Simulation summary

With PET-OMAD-S (machine-learned potential), we obtain for Ba2PI [R-3m] a ΔHf of -1.48 eV/atom.
With r2SCAN, we obtain for Ta2NbCN2 [Amm2, no. 38] a ΔHf of -1.05 eV/atom.
Calculations on HfSiC2 [P3m1, no. 156] with AM05 (remark: doubtful: it includes the strain energy of another functional's geometry) yield a ΔHf of -0.04 eV/atom.
Calculations on TaRuGe [P4/nmm] with PET-MAD-S 1.6 (machine-learned potential) yield a ΔHf of -0.34 eV/atom.
With r2SCAN, we obtain for TaRuRhTi [P4mm, no. 99] a ΔHf of -0.61 eV/atom.
With PET-OMat-S (machine-learned potential), we obtain for beta-SrCN2 [R-3m] a ΔHf of -0.95 eV/atom. In the lab, SrCN2 (phase not stated) shows a formation enthalpy of -72.5 kcal/mol, or -0.786 eV/atom (298 K).
Calculations on half-Heusler TiCoSb with PBEsol yield a ΔHf of -0.72 eV/atom.
With PBEsol, we obtain for TiMoN [R3m] a ΔHf of -0.91 eV/atom.
With r2SCAN, we obtain for NiAgRu2 [P4/mmm, no. 123] a ΔHf of 0.55 eV/atom.
Calculations on Mg2Cd [Fm-3m, no. 225] with PET-MAD-S 1.6 (machine-learned potential) yield a ΔHf of 0.06 eV/atom.
With PBEsol, we obtain for GaN a ΔHf of -0.61 eV/atom. Experimentally, it has a formation enthalpy of -37.7 kcal/mol (N2 equilibrium pressure).
Calculations on TiNb2N3 [P-6m2, no. 187] with PET-OMAD-S (machine-learned potential) yield a ΔHf of -1.46 eV/atom.
Calculations on VTaB2 [P-6m2, no. 187] with PBEsol yield a ΔHf of 0.05 eV/atom.
Calculations on RbAg3Br4 [Pm-3m] with PET-OMAD-S (machine-learned potential) yield a ΔHf of -0.59 eV/atom.
With LDA, we obtain for Cd2ZnSe3 [I-4m2, no. 119] a ΔHf of -0.57 eV/atom.
With LDA, we obtain for InVNAs [R3m] (remark: doubtful: it includes the strain energy of another functional's geometry) a ΔHf of -0.30 eV/atom.